DFT results

According to r²SCAN+D3(BJ)-ATM+SOC, IrAlO4 (space group I4_1md, no. 109) has a density of states N(E) averaged over approximately EF ± 0.4 eV of 0.290 states/eV per atom. According to GGA-PBEsol, NbMo5 (space group P2/m, no. 10) has a density of states N(E) averaged over approximately EF ± 0.4 eV of 0.555 states/eV per atom. At the GGA-PBEsol level, MnCr3Al2B4 (space group Cm, no. 8) shows a density of states N(E) averaged over approximately EF ± 0.4 eV of 0.419 states/eV per atom, a GH of 191.9 GPa, a Hill Young's modulus EH of 456.7 GPa, a highest zone-center phonon frequency of the computed cell of 910.2 cm-1, a formation energy referenced to the Cmmm phases of Mn2AlB2 and Cr2AlB2 of -9.263 meV per atom and a Poisson's ratio (Hill) of 0.190. According to HSE, Ir6Zn3ZrAl2 (space group Immm, no. 71) (+0.75% isotropic strain within the (100) plane) has a density of states N(E) averaged over approximately EF ± 0.4 eV of 0.177 states/eV per atom, a strain energy of 2.130 meV per atom and an average in-plane stress (tensile positive) of 3.136 GPa. At the optB88-vdW level, Ba3Ca5Cd2 (space group P1) shows a density of states N(E) averaged over approximately EF ± 0.4 eV of 1.200 states/eV per atom. At the optB88-vdW level, ordered Ta0.5Nb0.5Mo4 (space group P-1, no. 2) shows a density of states N(E) averaged over approximately EF ± 0.4 eV of 0.550 states/eV per atom. At the HSE level, V4Cr3Fe (space group C2, no. 5) shows a density of states N(E) averaged over approximately EF ± 0.4 eV of 0.455 states/eV per atom and a highest zone-center phonon frequency of the computed cell of 343.5 cm-1. According to PBEsol+SOC, Ni8B3C (space group P422, no. 89) has a density of states N(E) averaged over approximately EF ± 0.4 eV of 0.611 states/eV per atom. According to MN12-L, AlB2-type titanium diboride has a density of states N(E) averaged over approximately EF ± 0.4 eV of 0.132 states/eV per atom. According to r²SCAN, TaTiSi (space group I4/mmm, no. 139) has a density of states N(E) averaged over approximately EF ± 0.4 eV of 0.572 states/eV per atom. According to r²SCAN, Ca2La4Sn2CN (space group I4/mmm) has a density of states N(E) averaged over approximately EF ± 0.4 eV of 0.318 states/eV per atom and a highest zone-center phonon frequency of the computed cell of 403.2 cm-1. According to HSE, Cu2Co2PtNi (space group P4/mmm) has a density of states N(E) averaged over approximately EF ± 0.4 eV of 0.349 states/eV per atom, a spin polarization ratio near the Fermi energy of -34.38 % and a maximum local spin moment of 2.346 Bohr magnetons. At the SOGGA level, Si3C (space group P3m1) (at 9 GPa) shows a density of states N(E) averaged over approximately EF ± 0.4 eV of 0.300 states/eV per atom. According to LDA, ordered BaMg0.5Cd0.5Ga3 (space group C222, no. 21) has a density of states N(E) averaged over approximately EF ± 0.4 eV of 0.341 states/eV per atom and a formation energy referenced to the I-4m2 phases of BaMgGa3 and BaCdGa3 of 0.699 meV per atom. According to r²SCAN+D3(BJ), ZrTe3 (space group P21/m) has a density of states N(E) averaged over approximately EF ± 0.4 eV of 0.281 states/eV per atom. At the HSE level, Ta2MnFeRu4 (space group I4/mmm, no. 139) shows a density of states N(E) averaged over approximately EF ± 0.4 eV of 0.260 states/eV per atom, a spin polarization ratio near the Fermi energy of 49.28 %, a highest zone-center phonon frequency of the computed cell of 282.8 cm-1 and a maximum local spin moment of 4.150 Bohr magnetons.